[DFT (LDA)] CrFeCl3Br3 (space group R3): computed band gap = 0.35 eV
[GFN1-xTB (tight binding)] MoSSe (space group P-6m2) (remark: doubtful: it relaxed to a cell whose proportions differ from the given one's by over 8%): effective mass of electrons = 0.80 mₑ
[DFT (LDA)] alpha-Zr (remark: without LO-TO splitting): highest optical phonon frequency at Γ = 172 cm⁻¹
[DFT-PBEsol] Zr2CN (space group P4/mmm), +3% uniaxial strain along [001]: DOS within ~0.2 eV of EF = 0.257 states/eV per atom, average vF = 7.917 10⁵ m/s, strain energy Es = 15.25 meV per atom, longitudinal stress in uniaxial tension (+) or compression (−) = 12.92 GPa